First-principles data

Q: What does r²SCAN give for an In atom (bonded to 5 O; 3.14 Å from the defect) at an O vacancy holding one H (charge -1; as H on metal; the missing O was bonded to 1 Ga and 3 Zn; nearest metals Zn at 1.8 Å, Zn at 1.9 Å, Zn at 2.0 Å, Ga at 3.0 Å and In at 3.3 Å) in amorphous InGaZnO4 (remark: not checked against measurements; a learned potential made the glass; it may ionize in a larger cell; metals trap two of the electrons, and in HSE06 such forms are almost never as stable as charge +1; without the cell's charged background, about 0.2 eV higher per unit of positive charge; with the core hole its sign may differ)?
A: The initial-state In 1s core-level binding energy shift relative to the In average in the defect-free film is 0.02 eV and the initial-state contribution to the In 1s binding energy shift, referenced to the same atom with no defect present is 0.17 eV.

Task: estimate the r²SCAN result for an In atom (bonded to 5 O; 3.40 Å from the defect) at interstitial H (charge -1; as H on metal; nearest metals In at 1.8 Å, In at 2.0 Å, In at 3.1 Å, In at 3.4 Å and In at 3.4 Å) in amorphous In2O3 (remark: not checked against measurements; a learned potential made the glass; usually not the lowest form at this charge; includes a lasting rearrangement of the glass; without the cell's charged background, about 0.2 eV higher per unit of positive charge; with the core hole its sign may differ).
Answer: initial-state In 1s core-level binding energy shift relative to the In average in the defect-free film 0.05 eV and initial-state contribution to the In 1s binding energy shift, referenced to the same atom with no defect present 0.04 eV

Task: estimate the r²SCAN result for an In atom (with a share of the trapped electrons; neighbours O at 2.20, 2.21 and 2.23 Å; H at 2.44 Å; nearest metal In at 2.96 Å; 1.91 Å from the defect) at an O vacancy holding one H (charge -1; as H on metal; the missing O was bonded to 4 In; nearest metals In at 1.9 Å, In at 2.2 Å, In at 2.3 Å, In at 2.7 Å and Zn at 2.9 Å) in amorphous indium zinc oxide with an atomic In:Zn ratio of 1:2 (remark: not checked against measurements; a learned potential made the glass; it may ionize in a larger cell; metals trap two of the electrons, and in HSE06 such forms are almost never as stable as charge +1; without the cell's charged background, about 0.2 eV higher per unit of positive charge; with the core hole its sign may differ).
Answer: initial-state In 1s core-level binding energy shift relative to the In average in the defect-free film 0.40 eV and initial-state contribution to the In 1s binding energy shift, referenced to the same atom with no defect present -0.03 eV

Task: estimate the r²SCAN result for an In atom (bonded to 5 O; 2.89 Å from the defect) at an O vacancy (charge 0; the missing O was bonded to 3 In and 1 Ga; nearest metals Ga at 1.4 Å, In at 1.8 Å, In at 2.3 Å, In at 2.9 Å and Ga at 3.7 Å) in amorphous In-Ga-Zn oxide (In:Ga:Zn = 3:2:1) (remark: not checked against measurements; a learned potential made the glass; the structure isn't a minimum in HSE06; with the core hole its sign may differ).
Answer: initial-state In 1s core-level binding energy shift relative to the In average in the defect-free film 0.38 eV and initial-state contribution to the In 1s binding energy shift, referenced to the same atom with no defect present 0.04 eV

Q: What does r²SCAN give for an In atom (bonded to 6 O; 2.52 Å from the defect) at an O vacancy holding two H (charge +2; as one H on metal and a hydroxyl; the missing O was bonded to 4 In; nearest metals In at 2.1 Å, In at 2.2 Å, In at 2.3 Å, In at 2.3 Å and In at 3.4 Å) in amorphous In-Ga-Zn oxide (In:Ga:Zn = 10:1:1) (remark: not checked against measurements; a learned potential made the glass; without the cell's charged background, about 0.2 eV higher per unit of positive charge; with the core hole its sign may differ)?
A: The initial-state In 1s core-level binding energy shift relative to the In average in the defect-free film is -0.03 eV and the initial-state contribution to the In 1s binding energy shift, referenced to the same atom with no defect present is 0.33 eV.

Task: estimate the r²SCAN result for an In atom (bonded to 5 O; 3.74 Å from the defect) at an O vacancy (charge 0; the missing O was bonded to 2 Ga and 1 Zn; nearest metals Ga at 1.4 Å, Ga at 1.5 Å, Zn at 2.1 Å, Ga at 2.8 Å and Ga at 3.7 Å) in amorphous mixed oxide of indium, gallium and zinc in the atomic proportions 2:1:1 (remark: not checked against measurements; a learned potential made the glass; with the core hole its sign may differ).
Answer: initial-state In 1s core-level binding energy shift relative to the In average in the defect-free film -0.09 eV and initial-state contribution to the In 1s binding energy shift, referenced to the same atom with no defect present 0.20 eV

Task: estimate the r²SCAN result for an In atom (bonded to 6 O; 3.66 Å from the defect) at an O vacancy holding one H (charge +1; as H on metal; the missing O was bonded to 1 In and 2 Ga; nearest metals Ga at 1.7 Å, In at 2.0 Å, Ga at 2.8 Å, Ga at 2.9 Å and Ga at 3.3 Å) in amorphous mixed oxide of indium, gallium and zinc in the atomic proportions 2:3:1 (remark: not checked against measurements; a learned potential made the glass; without the cell's charged background, about 0.2 eV higher per unit of positive charge; with the core hole its sign may differ).
Answer: initial-state In 1s core-level binding energy shift relative to the In average in the defect-free film -0.09 eV and initial-state contribution to the In 1s binding energy shift, referenced to the same atom with no defect present -0.05 eV

Task: estimate the r²SCAN result for an In atom (with a share of the trapped electrons; neighbours O at 2.12, 2.16, 2.20 and 2.24 Å; nearest metal In at 2.87 Å; 2.98 Å from the defect) at interstitial H (charge -1; as a hydroxyl; nearest metals In at 2.7 Å, In at 2.7 Å, Ga at 2.9 Å, In at 3.0 Å and In at 3.0 Å) in amorphous indium gallium oxide with an atomic In:Ga ratio of 1:1 (remark: not checked against measurements; a learned potential made the glass; metals trap two of the electrons, and in HSE06 such forms are almost never as stable as charge +1; without the cell's charged background, about 0.2 eV higher per unit of positive charge; with the core hole its sign may differ).
Answer: initial-state In 1s core-level binding energy shift relative to the In average in the defect-free film 0.10 eV and initial-state contribution to the In 1s binding energy shift, referenced to the same atom with no defect present -0.14 eV

Task: estimate the r²SCAN result for an In atom (bonded to 6 O; 3.81 Å from the defect) at an O vacancy holding one H (charge -1; as H on metal; the missing O was bonded to 2 In and 2 Zn; nearest metals Ga at 1.6 Å, In at 1.6 Å, Zn at 2.1 Å, Ga at 3.2 Å and Zn at 3.4 Å) in amorphous mixed oxide of indium, gallium and zinc in the atomic proportions 3:1:1 (remark: not checked against measurements; a learned potential made the glass; it may ionize in a larger cell; metals trap two of the electrons, and in HSE06 such forms are almost never as stable as charge +1; without the cell's charged background, about 0.2 eV higher per unit of positive charge; with the core hole its sign may differ).
Answer: initial-state In 1s core-level binding energy shift relative to the In average in the defect-free film -0.11 eV and initial-state contribution to the In 1s binding energy shift, referenced to the same atom with no defect present -0.03 eV

Q: What does r²SCAN give for an In atom (bonded to 5 O; 3.88 Å from the defect) at interstitial H (charge -1; as a hydroxyl; nearest metals In at 2.4 Å, In at 2.4 Å, In at 2.5 Å, In at 2.9 Å and Ga at 3.0 Å) in amorphous mixed oxide of indium, gallium and zinc in the atomic proportions 4:1:1 (remark: not checked against measurements; a learned potential made the glass; metals trap two of the electrons, and in HSE06 such forms are almost never as stable as charge +1; includes a lasting rearrangement of the glass; without the cell's charged background, about 0.2 eV higher per unit of positive charge; with the core hole its sign may differ)?
A: The initial-state In 1s core-level binding energy shift relative to the In average in the defect-free film is 0.09 eV and the initial-state contribution to the In 1s binding energy shift, referenced to the same atom with no defect present is 0.12 eV.

Q: What does r²SCAN give for an In atom (bonded to 4 O; to 5 O without the defect; 3.52 Å from the defect) at an O vacancy (charge +2; the missing O was bonded to 2 In and 1 Ga; nearest metals Ga at 2.4 Å, In at 2.6 Å, Ga at 3.2 Å, In at 3.3 Å and Zn at 3.4 Å) in amorphous mixed oxide of indium, gallium and zinc in the atomic proportions 3:1:2 (remark: not checked against measurements; a learned potential made the glass; without the cell's charged background, about 0.2 eV higher per unit of positive charge; with the core hole its sign may differ)?
A: The initial-state In 1s core-level binding energy shift relative to the In average in the defect-free film is 0.51 eV and the initial-state contribution to the In 1s binding energy shift, referenced to the same atom with no defect present is 0.32 eV.

Task: estimate the r²SCAN result for an In atom (bonded to 5 O; to 6 O without the defect; 3.26 Å from the defect) at interstitial H (charge -1; as a hydroxyl; nearest metals Zn at 2.3 Å, Zn at 2.4 Å, Zn at 2.8 Å, Zn at 2.8 Å and In at 2.8 Å) in amorphous mixed oxide of indium, gallium and zinc in the atomic proportions 5:1:6 (remark: not checked against measurements; a learned potential made the glass; it may ionize in a larger cell; metals trap two of the electrons, and in HSE06 such forms are almost never as stable as charge +1; includes a lasting rearrangement of the glass; without the cell's charged background, about 0.2 eV higher per unit of positive charge; with the core hole its sign may differ).
Answer: initial-state In 1s core-level binding energy shift relative to the In average in the defect-free film 0.20 eV and initial-state contribution to the In 1s binding energy shift, referenced to the same atom with no defect present 0.06 eV

Task: estimate the r²SCAN result for an In atom (bonded to 5 O; to 6 O without the defect; 2.97 Å from the defect) at an O vacancy holding one H (charge +1; as H on metal; the missing O was bonded to 4 In; nearest metals In at 2.1 Å, In at 2.2 Å, In at 2.3 Å, In at 3.0 Å and Ga at 3.3 Å) in amorphous indium gallium oxide with an atomic In:Ga ratio of 3:1 (remark: not checked against measurements; a learned potential made the glass; without the cell's charged background, about 0.2 eV higher per unit of positive charge; with the core hole its sign may differ).
Answer: initial-state In 1s core-level binding energy shift relative to the In average in the defect-free film 0.10 eV and initial-state contribution to the In 1s binding energy shift, referenced to the same atom with no defect present 0.15 eV

Task: estimate the r²SCAN result for an In atom (with a share of the trapped electrons; neighbours O at 2.19, 2.22, 2.26 and 2.26 Å; nearest metal Zn at 2.78 Å; 1.53 Å from the defect) at an O vacancy (charge 0; the missing O was bonded to 3 In and 2 Zn; nearest metals In at 1.5 Å, Zn at 2.2 Å, Zn at 2.3 Å, In at 2.6 Å and In at 2.6 Å) in amorphous In-Zn oxide (In:Zn = 1:5) (remark: not checked against measurements; a learned potential made the glass; with the core hole its sign may differ).
Answer: initial-state In 1s core-level binding energy shift relative to the In average in the defect-free film 0.22 eV and initial-state contribution to the In 1s binding energy shift, referenced to the same atom with no defect present 0.63 eV

Q: What does r²SCAN give for an In atom (bonded to 5 O; to 6 O without the defect; 3.17 Å from the defect) at interstitial H (charge -1; as a hydroxyl; nearest metals Ga at 2.6 Å, In at 2.6 Å, Ga at 2.6 Å, In at 2.7 Å and Ga at 3.1 Å) in amorphous mixed oxide of indium, gallium and zinc in the atomic proportions 2:2:1 (remark: not checked against measurements; a learned potential made the glass; it may ionize in a larger cell; metals trap two of the electrons, and in HSE06 such forms are almost never as stable as charge +1; without the cell's charged background, about 0.2 eV higher per unit of positive charge; with the core hole its sign may differ)?
A: The initial-state In 1s core-level binding energy shift relative to the In average in the defect-free film is 0.39 eV and the initial-state contribution to the In 1s binding energy shift, referenced to the same atom with no defect present is 0.44 eV.

Q: What does r²SCAN give for an In atom (with a share of the trapped electrons; neighbours O at 2.14, 2.17, 2.28, 2.28 and 2.43 Å; nearest metal Zn at 2.78 Å; 1.8 Å from the defect) at an O vacancy (charge 0; the missing O was bonded to 2 In and 1 Zn; nearest metals In at 1.7 Å, Zn at 1.7 Å, In at 1.8 Å, Zn at 3.4 Å and Zn at 3.5 Å) in amorphous indium zinc oxide with an atomic In:Zn ratio of 1:1 (remark: not checked against measurements; a learned potential made the glass; with the core hole its sign may differ)?
A: The initial-state In 1s core-level binding energy shift relative to the In average in the defect-free film is 0.41 eV and the initial-state contribution to the In 1s binding energy shift, referenced to the same atom with no defect present is 0.60 eV.